Computed values

BaCdAsH in P4/nmm, #129 by PBEsol => V/N 22 A^3/atom
Ti2Bi in I4/mmm, #139, +2% isotropic strain within the (100) plane by r²SCAN => V/N 21 A^3/atom
EuIrGe2 in R-3m, #166 by PBEsol => V/N 19 A^3/atom
Ag2Sn in Cmcm, #63 by r2SCAN+rVV10 => V/N 19 A^3/atom